formula  space group  system  method  remark  result
gaseous Ge(NMe2)4  -  name: tetrakis(dimethylamino)germane  G0W0@ωB97X-D3(BJ)//ωB97X-D3(BJ)  -  binding energy of occupied level 13, counted from the highest, with levels of like energy grouped 15.9 eV; binding energy of occupied level 14, counted from the highest, with levels of like energy grouped 17.5 eV; binding energy of occupied level 15, counted from the highest, with levels of like energy grouped 19.9 eV
In-Zn-O in the amorphous phase (In:Zn at. ratio 1:1)  -  Zn atom (bonded to 4 O; 3.49 Å from the defect) at an O vacancy (charge +2; the missing O was bonded to 2 In and 2 Zn; nearest metals Zn at 2.4 Å, In at 2.5 Å, Zn at 2.7 Å, In at 2.8 Å and Zn at 2.9 Å)  LAK on r2SCAN geometries  such values missed their lab check; a learned potential made the glass; the sign means little, as η is near 1  nuclear quadrupole coupling constant C_Q of ⁶⁷Zn -15.8 MHz
α-cristobalite SiO2(101) with 4.9 single silanols per nm²  -  band of the Si-O stretch of OH bonded to Si (2 modes per cell) at the reacting site before the step Hf-O-H* + InMe3 → Hf-O-InMe2* + CH4 (earlier: HfCl4 binds at O-H and loses Cl as HCl, then H2O replaces the grafted group's Cl with OH, releasing HCl (three times)), 1.6 nm² cell  rev-vdW-DF2  -  ⟨d⟩ of the stretching bonds 1.629 Å
aqueous reaction in which H₂O₂ combined with HCl oxidizes the silicon–silicon bond of SiF₃-SiH₃ (a molecular model of silicon)  -  3 further explicit waters, etchant at 1 mol/L, its parts already together, multistep oxidation  ωB97M-V/C-PCM//B3LYP-D4  this method missed its lab check  free energy of the pre-reaction complex with respect to the isolated reactants at 25 °C 29.9 kJ mol⁻¹; relative Gibbs energy of the intermediate adduct (25 °C, separated reactants taken as zero) 61.3 kJ mol⁻¹; ΔG(TS2) vs. separated reactants, 2 Si–O bonds forming, Si–Si breaking, O–O breaking, T = 25 °C 73.1 kJ mol⁻¹; ΔG(separated reactants → product complex) at 25 °C -517.7 kJ mol⁻¹
ordered Hf₀.₅Zr₀.₅O₂  Pc, no. 7  Hf vacancy (V_Hf), net spin 1 μB at charge -3 and 0 μB at charge -4  r²SCAN  one charge is never the lowest (negative U); the carrier changes its orbital on the way; such barriers missed their lab check, and real ones can be far lower  classical activation energy for electron capture at charge -3, from the CC diagram 0.64 eV; Marcus electron-capture barrier, q = -3 1.13 eV
β-gallia  C2/m, no. 12  defect pair of Be incorporated on the Ga sublattice and an O vacancy (Be_Ga–V_O), charge -1, on the O site with 3 Ga at 1.84 to 1.94 Å and the Ga site with 6 O at 1.94 to 2.07 Å  r²SCAN  such values missed their lab check  O 1s binding energy shift relative to defect-free bulk in the initial-state approximation (single atom 3.9 Å from the defect centre) -0.18 eV; initial-state chemical shift of the O 1s binding energy with respect to the defect-free host, averaged over 2 atoms located 4.1 Å from the center of the defect -0.57 eV
Zr(NEtMe)4 adsorbed on bare rutile SnO2(110)  -  coverage 0.58 per nm², intact  r2SCAN+rVV10  the gap nearly closes, so it's sensitive to the cell and method; at best metastable, as a reacted form is lower in r2SCAN+rVV10  shortest adsorbate–surface N–Sn distance 2.29 Å; shortest adsorbate–surface Zr–O distance 2.07 Å; largest Zr-N bond length change upon adsorption 0.269 Å; largest C-N bond length change upon adsorption 0.048 Å; largest C-H bond length change upon adsorption -0.013 Å
amorphous InGaZnO4 (cooled at 3 K/ps)  -  metal with a share of the trapped electrons at interstitial H (charge -1; with two electrons trapped on metals)  r2SCAN ΔSCF  not checked against measurements; a learned potential made the glass; without the cell's charged background, about 0.2 eV higher per unit of positive charge; some sites may ionize in a larger cell; most sites include a lasting rearrangement of the glass; most sites are probably less stable than at charge +1  ΔE_B(Ga 2p) relative to the Ga average in the defect-free film (mean of 11 sites where the atom is Ga) -0.45 eV; Ga 2p XPS binding-energy shift from the element's average in the defect-free film (lowest of 11 sites occupied by Ga) -1.09 eV; maximum ΔE_B(Ga 2p) over 11 Ga-occupied sites, referenced to the mean for Ga in the defect-free film -0.07 eV; ΔE_B(Zn 2p) relative to the Zn average in the defect-free film (mean of 6 sites where the atom is Zn) -0.03 eV; Zn 2p XPS binding-energy shift from the element's average in the defect-free film (lowest of 6 sites occupied by Zn) -0.20 eV; maximum ΔE_B(Zn 2p) over 6 Zn-occupied sites, referenced to the mean for Zn in the defect-free film 0.12 eV